First-principles data

| Crystal | Functional | Remark | Threshold-voltage change (ΔV_TH) [V] | Δt (thickness added to the stack) [Å] | Formation energy E_f per cation (crystalline oxide reference) [eV] |
|---|---|---|---|---|---|
| amorphous SiO2/HfO2 with an oxide layer of 50% Ho and 50% Zr | r2SCAN meta-GGA | a learned potential made the glass | -0.302 | 2.59 | 0.209 |
| amorphous SiO2/HfO2 gate stack with 75% Dy–25% Ho oxide dipole layer | r2SCAN meta-GGA | a learned potential made the glass | -0.442 | 2.50 | -0.047 |
| amorphous SiO2/HfO2 with an oxide layer of 75% Nd and 25% Mo | r2SCAN meta-GGA | a learned potential made the glass | -0.444 | 3.15 | -0.386 |
| amorphous SiO2/HfO2 gate stack with 75% Ge–25% Sn oxide dipole layer | r2SCAN meta-GGA | a learned potential made the glass | -0.062 | 2.72 | 0.444 |
| amorphous SiO2/HfO2 gate stack with 75% Ce–25% Nb oxide dipole layer | r2SCAN meta-GGA | a learned potential made the glass | -0.548 | 3.09 | 0.404 |
| amorphous SiO2/HfO2 gate stack with 50% Nd–50% Rb oxide dipole layer | r2SCAN meta-GGA | a learned potential made the glass | -1.46 | 2.77 | -1.14 |
| MgO_x-inserted amorphous SiO2/HfO2 | r2SCAN meta-GGA | a learned potential made the glass | -0.404 | 1.50 | 0.069 |
| amorphous SiO2/HfO2 gate stack with 50% Al–50% Sm oxide dipole layer | r2SCAN meta-GGA | a learned potential made the glass | -0.358 | 2.37 | 0.106 |
| amorphous SiO2/HfO2 gate stack with 50% Ca–50% Zr oxide dipole layer | r2SCAN meta-GGA | a learned potential made the glass | -0.482 | 2.33 | -0.205 |
| amorphous SiO2/HfO2 gate stack with 75% Ba–25% Pa oxide dipole layer | r2SCAN meta-GGA | a learned potential made the glass | -0.950 | 3.20 | -1.20 |
| amorphous SiO2/HfO2 with an oxide layer of 75% Gd and 25% Al | r2SCAN meta-GGA | a learned potential made the glass | -0.319 | 2.50 | 0.027 |
| amorphous SiO2/HfO2 gate stack with 50% Mg–50% Ta oxide dipole layer | r2SCAN meta-GGA | a learned potential made the glass | -0.199 | 2.38 | 0.140 |
| amorphous SiO2/HfO2 with an oxide layer of 50% Ti and 50% Y | r2SCAN meta-GGA | a learned potential made the glass | -0.155 | 2.51 | -0.047 |
| amorphous SiO2/HfO2 with an oxide layer of 50% Ba and 50% Mg | r2SCAN meta-GGA | a learned potential made the glass | -0.983 | 2.30 | -0.790 |
| amorphous SiO2/HfO2 gate stack with 75% Lu–25% Ca oxide dipole layer | r2SCAN meta-GGA | a learned potential made the glass | -0.442 | 2.33 | -0.070 |
| amorphous SiO2/HfO2 gate stack with 50% Sc–50% Yb oxide dipole layer | r2SCAN meta-GGA | a learned potential made the glass | -0.017 | 2.31 | 0.184 |
| amorphous SiO2/HfO2 gate stack with 50% Ba–50% Te oxide dipole layer | r2SCAN meta-GGA | a learned potential made the glass | -1.04 | 3.35 | -1.11 |
| amorphous SiO2/HfO2 with an oxide layer of 50% Ge and 50% Pm | r2SCAN meta-GGA | a learned potential made the glass | -0.233 | 2.65 | -0.118 |